First-principles data

## GeO (Cmc21), at 4 GPa
GLLB-SC results
direction-averaged hole mass m_h (harmonic mean): 1.248 m₀

## Ga4PAsSb2 (#6), +1.2% strain applied along the [100] axis
DFT (PBEsol) results
strain energy: 0.760 meV/atom
axial stress under uniaxial loading (tensile positive): 0.771 GPa

## Pb2SbF (P4/mmm)
RPBE results
heat of formation: -0.81 eV per atom

## ilmenite-type manganese metastannate, biaxial ε_∥ = -0.75%, (0001) plane
r2SCAN meta-GGA results
largest atomic spin magnetic moment: 4.526 μB
strain energy: 1.461 meV/atom
average of the two in-plane principal stresses (tension taken as positive): -2.449 GPa

## ordered SnS1.25Se0.75 (#156), biaxial ε_∥ = +2%, (0001) plane
PET-OMat-S+D3(BJ) (machine-learned potential) results
cell volume per atom: 24.3 Å³ per atom

## BiSbSe3, two-dimensional crystal
DFT (PBE) results
cell parameter a: 4.125 Å
mean nearest-neighbour (NN) spacing: 2.883 Å
thickness between the outermost atoms: 6.973 Å
min. Bi–1NN distance: 2.869 Å
maximum first-shell Bi–neighbour separation r_max: 3.099 Å

## Al2GaBN4 (#25)
MACE-MPA-0 (machine-learned potential) results
cell volume per atom: 9.6 Å³ per atom

## MgCd4ZnTe6 (Cm), +0.5% biaxial strain in the (001) plane
r2SCAN meta-GGA results
calculated smallest valence-to-conduction band gap at the same k-point: 1.436 eV